{"formula": "PdIn2", "sg": "I4/mcm", "xc": "PET-OMat-S (machine-learned potential)", "ΔHf [eV/atom]": -0.37}
{"formula": "trigonal GaRbPH", "sg": "P3m1", "xc": "PET-MAD-S 1.6 (machine-learned potential)", "ΔHf [eV/atom]": -0.47}
{"formula": "rhombohedral InScKCsCl6", "sg": "R3", "xc": "DFT-LDA", "remark": "doubtful: it includes the strain energy of another functional's geometry", "ΔHf [eV/atom]": -1.98}
{"formula": "tetragonal TaW2B2", "sg": "P4/mbm", "xc": "r2SCAN meta-GGA", "ΔHf [eV/atom]": -0.39}
{"formula": "rhombohedral Cu2PtLa", "sg": "R3m", "xc": "r2SCAN meta-GGA", "ΔHf [eV/atom]": -0.54}
{"formula": "tetragonal GaCuTi4", "sg": "I422", "xc": "r2SCAN meta-GGA", "ΔHf [eV/atom]": -0.18}
{"formula": "tetragonal CdHf5", "sg": "P4/mmm", "xc": "r2SCAN meta-GGA", "ΔHf [eV/atom]": 0.00}
{"formula": "cubic ZnAu3", "sg": "Pm-3m", "xc": "r2SCAN meta-GGA", "ΔHf [eV/atom]": -0.12}
{"formula": "monoclinic ordered Ca2SnSe0.5S3.5", "sg": "Pm", "xc": "HSE06 hybrid DFT", "ΔHf [eV/atom]": -1.49}
{"formula": "orthorhombic ordered Sn0.5Si0.5PbO4", "sg": "Immm", "xc": "DFT-LDA", "ΔHf [eV/atom]": -1.80}
{"formula": "KAlSiO4", "sg": "I-4", "xc": "DFT-LDA", "ΔHf [eV/atom]": -3.16, "observed": "KAlSiO4 (kaliophilite): formation enthalpy = -2050 kJ/mol, or -3.04 eV/atom (single crystal, 298 K)"}
{"formula": "tetragonal RuTi4", "sg": "I4/m", "xc": "MACE-MPA-0 (machine-learned potential)", "ΔHf [eV/atom]": -0.32}
{"formula": "BaMgC4", "sg": "Cmmm", "xc": "DFT (PBEsol)", "ΔHf [eV/atom]": 0.44}
{"formula": "rhombohedral CuZnBaSi", "sg": "R3m", "xc": "r2SCAN+SOC", "ΔHf [eV/atom]": -0.26}
{"formula": "cubic PtScAs", "sg": "F-43m", "xc": "TM", "ΔHf [eV/atom]": -1.04}
{"formula": "hexagonal CdCsSb", "sg": "P63/mmc", "xc": "MACE-MPA-0+D3(BJ) (machine-learned potential)", "ΔHf [eV/atom]": -0.35}
{"formula": "D022 Ni3W", "xc": "r2SCAN meta-GGA", "ΔHf [eV/atom]": -0.04}
{"formula": "Ba2YO3F", "sg": "P4/nmm", "xc": "SevenNet-l3i5 (machine-learned potential)", "ΔHf [eV/atom]": -3.18}
{"formula": "KNaLi2Be4Sb3P", "sg": "Cm", "xc": "r2SCAN meta-GGA", "ΔHf [eV/atom]": -0.34}
{"formula": "tetragonal CoIrSrSi2", "sg": "I-4m2", "xc": "r2SCAN meta-GGA", "ΔHf [eV/atom]": -0.71}
{"formula": "WRh2Al", "sg": "P4/mmm", "xc": "r2SCAN+rVV10", "ΔHf [eV/atom]": -0.64}
{"formula": "orthorhombic AuZnSr3Ba", "sg": "Pmm2", "xc": "AM05", "remark": "doubtful: it includes the strain energy of another functional's geometry", "ΔHf [eV/atom]": -0.17}
{"formula": "La2InGe", "sg": "Amm2", "xc": "SevenNet-0 (machine-learned potential)", "ΔHf [eV/atom]": -0.69}
{"formula": "monoclinic ordered Mg0.25Cd0.25Hg0.5Te", "sg": "Pm", "xc": "r2SCAN+D3(BJ)-ATM", "ΔHf [eV/atom]": -0.47}